Simulation summary

SevenNet-l3i5 (machine-learned potential) predicts that InScAl2O6 (space group R3) has an elastic tensor component C44 of 87.18 GPa, a frequency of the highest optical mode at Γ in the computed cell of 671.1 1/cm, a formation energy referenced to the R3 phases of InSc3O6 and InAl3O6 of 9.344 meV atom⁻¹, a νH of 0.275, a polycrystalline longitudinal elastic wave velocity vl of 7.708 km s⁻¹ and a speed of sound (shear waves, polycrystal) of 4.294 km s⁻¹.
PBEsol gives a (111)-oriented fluorite-type CoSi2 surface (6.2 Å thick layer) an E_vac − EF of 5.18 eV. In experiments on CoSi2 (Fm-3m), the work function is 4.55 eV (polycrystal).
PBEsol gives a (100)-oriented GeSiO4 surface (space group Pmn21) (7.0 Å thick layer) a calculated direct band gap of 1.036 eV.
GLLB-SC predicts that a (110)-oriented cubic InP surface (space group F-43m) (10.4 Å thick layer) has a calculated direct band gap of 2.179 eV. When bulk InP (sphalerite, F-43m) is measured, the band gap is 1.35 eV (at Γ).